Computed values

With DFT (r2SCAN), we obtain for rhombohedral RbSbF6 (rubidium hexafluoroantimonate) (R-3) a Rb RMS displacement per axis at 298 K of 0.160 Å, a Sb RMS displacement per axis at 298 K of 0.132 Å and a F RMS displacement per axis at 298 K of 0.181 Å.
Calculations on orthorhombic Li4GeO4 (lithium orthogermanate) (Cmcm) with DFT (r2SCAN) yield a Li RMS displacement per axis at 298 K of 0.101 Å, a Ge RMS displacement per axis at 298 K of 0.064 Å and an O RMS displacement per axis at 298 K of 0.082 Å.
Calculations on monoclinic Mg3TeSe2 (Cc) with r²SCAN+rVV10 yield a Mg RMS displacement per axis at 298 K of 0.130 Å, a Te RMS displacement per axis at 298 K of 0.124 Å and a Se RMS displacement per axis at 298 K of 0.119 Å.
With DFT (r2SCAN), we obtain for Al4SiC4 (P63mc) an Al RMS displacement per axis at 298 K of 0.062 Å, a Si RMS displacement per axis at 298 K of 0.055 Å and a C RMS displacement per axis at 298 K of 0.060 Å.
Calculations on Al2O3 (Pna21) with DFT (r2SCAN) yield an Al RMS displacement per axis at 298 K of 0.058 Å and an O RMS displacement per axis at 298 K of 0.064 Å.
Calculations on monoclinic Mn2HfTe4 (C2/m) with r²SCAN+rVV10 yield a Mn RMS displacement per axis at 298 K of 0.126 Å, a Hf RMS displacement per axis at 298 K of 0.092 Å and a Te RMS displacement per axis at 298 K of 0.100 Å.
Calculations on rhombohedral YAg3Te3 (R-3) with r²SCAN+rVV10 yield an Ag RMS displacement per axis at 298 K of 0.170 Å, an Y RMS displacement per axis at 298 K of 0.126 Å and a Te RMS displacement per axis at 298 K of 0.123 Å.
With r²SCAN+rVV10, we obtain for Mg3ZnTe4 (P-43m) a Mg RMS displacement per axis at 298 K of 0.139 Å, a Zn RMS displacement per axis at 298 K of 0.139 Å and a Te RMS displacement per axis at 298 K of 0.125 Å.
Calculations on tetragonal Mg2B24C (P-4n2) with DFT (r2SCAN) yield a Mg RMS displacement per axis at 298 K of 0.084 Å, a B RMS displacement per axis at 298 K of 0.057 Å and a C RMS displacement per axis at 298 K of 0.053 Å.
Calculations on cubic Gd3Sc5O12 (Ia-3d) with DFT (r2SCAN) yield a Gd RMS displacement per axis at 298 K of 0.072 Å, a Sc RMS displacement per axis at 298 K of 0.069 Å and an O RMS displacement per axis at 298 K of 0.084 Å.
Calculations on BaSrLaWO6 (P-1) with r²SCAN+U yield a Ba RMS displacement per axis at 298 K of 0.092 Å, a Sr RMS displacement per axis at 298 K of 0.117 Å, a La RMS displacement per axis at 298 K of 0.077 Å, a W RMS displacement per axis at 298 K of 0.062 Å and an O RMS displacement per axis at 298 K of 0.111 Å.
With DFT (r2SCAN), we obtain for tetragonal CuCd2InS4 (I-42m) a Cu RMS displacement per axis at 298 K of 0.138 Å, a Cd RMS displacement per axis at 298 K of 0.124 Å, an In RMS displacement per axis at 298 K of 0.109 Å and a S RMS displacement per axis at 298 K of 0.107 Å.
With r²SCAN+rVV10, we obtain for triclinic Rb2AgPS4 (P-1) a Rb RMS displacement per axis at 298 K of 0.173 Å, an Ag RMS displacement per axis at 298 K of 0.175 Å, a P RMS displacement per axis at 298 K of 0.120 Å and a S RMS displacement per axis at 298 K of 0.142 Å.
Calculations on P-gold(I) bromide with r²SCAN+rVV10 yield an Au RMS displacement per axis at 298 K of 0.151 Å and a Br RMS displacement per axis at 298 K of 0.165 Å.
With r²SCAN+rVV10, we obtain for tetragonal CuSbAs2 (I-42d) a Cu RMS displacement per axis at 298 K of 0.115 Å, a Sb RMS displacement per axis at 298 K of 0.100 Å and an As RMS displacement per axis at 298 K of 0.104 Å.
With DFT (r2SCAN), we obtain for rhombohedral Ti2Ru3As2 (R3m) a Ti RMS displacement per axis at 298 K of 0.062 Å, a Ru RMS displacement per axis at 298 K of 0.056 Å and an As RMS displacement per axis at 298 K of 0.064 Å.
Calculations on monoclinic Ba2NdAlO5 (P21) with DFT (r2SCAN) yield a Ba RMS displacement per axis at 298 K of 0.104 Å, a Nd RMS displacement per axis at 298 K of 0.079 Å, an Al RMS displacement per axis at 298 K of 0.074 Å and an O RMS displacement per axis at 298 K of 0.117 Å.
Calculations on Co5FeS8 (F-43m) with DFT (r2SCAN) yield a Co RMS displacement per axis at 298 K of 0.066 Å, a Fe RMS displacement per axis at 298 K of 0.078 Å and a S RMS displacement per axis at 298 K of 0.071 Å.
With r²SCAN+U, we obtain for monoclinic CaVSi2O6 (C2/c) a Ca RMS displacement per axis at 298 K of 0.086 Å, a V RMS displacement per axis at 298 K of 0.064 Å, a Si RMS displacement per axis at 298 K of 0.062 Å and an O RMS displacement per axis at 298 K of 0.080 Å.
Calculations on tetragonal KCdAs (P4/nmm) with r²SCAN+rVV10 yield a K RMS displacement per axis at 298 K of 0.138 Å, a Cd RMS displacement per axis at 298 K of 0.119 Å and an As RMS displacement per axis at 298 K of 0.111 Å.
With DFT (r2SCAN), we obtain for hexagonal Y3CuSiSe7 (P63) an Y RMS displacement per axis at 298 K of 0.098 Å, a Cu RMS displacement per axis at 298 K of 0.123 Å, a Si RMS displacement per axis at 298 K of 0.087 Å and a Se RMS displacement per axis at 298 K of 0.092 Å.
Calculations on LaAgSb2 (P4/nmm) with r²SCAN+rVV10 yield a La RMS displacement per axis at 298 K of 0.083 Å, an Ag RMS displacement per axis at 298 K of 0.114 Å and a Sb RMS displacement per axis at 298 K of 0.093 Å.
With DFT (r2SCAN), we obtain for orthorhombic RbBF4 (rubidium tetrafluoroborate) (Pnma) a Rb RMS displacement per axis at 298 K of 0.166 Å, a B RMS displacement per axis at 298 K of 0.165 Å and a F RMS displacement per axis at 298 K of 0.217 Å.
With DFT (r2SCAN), we obtain for monoclinic BaY2F8 (BYF) (C2/m) a Ba RMS displacement per axis at 298 K of 0.092 Å, an Y RMS displacement per axis at 298 K of 0.072 Å and a F RMS displacement per axis at 298 K of 0.107 Å.